Calculated properties

formula & space group & functional & remark & result \\
\hline
BaSc2Si2 & P4mm & GW (G₀W₀@PBE) & - & calculated band gap 1.23 eV \\
CuCoTiO4 & Imma & GGA-PBEsol & - & lattice constant a 5.800 Å; lattice constant b 5.915 Å; lattice constant c 8.040 Å; density 5.643 g/cm³; mean distance to the nearest neighbour 1.940 Å; shortest distance from Ti to its first shell of neighbours 1.969 Å \\
CdHgBr4 & C2/m & LDA & - & shear modulus (Hill average) 11.24 GPa; Young's modulus (Hill average) 29.73 GPa; Poisson's ratio (Hill average) 0.322 \\
NaScMn2O6 & I-42m & GGA-PBEsol & not the ground state; doubtful: it includes the strain energy of another functional's geometry & energy of formation -2.07 eV per atom \\